Calculated properties

Calculations on CrRbF6 [#148] ((0001) in-plane biaxial strain of -1.2%) with MACE-MPA-0 (machine-learned potential) (remark: doubtful) yield an energy relative to the unstrained structure of 0.842 meV/atom and an avg. in-plane stress (+ = tension) of -0.595 GPa.
With HISS, we obtain for Al2RhZr [#123] a calculated VBM–CBM gap of 0.00 eV.
With OFR2, we obtain for Sn8AgCuPd2 [#139] (remark: doubtful: it includes the strain energy of another functional's geometry) a formation enthalpy of -0.14 eV/atom.
Calculations on Sr4AsBiO [#107] with r2SCAN+D3(BJ)-ATM yield a calculated smallest direct gap of 1.489 eV.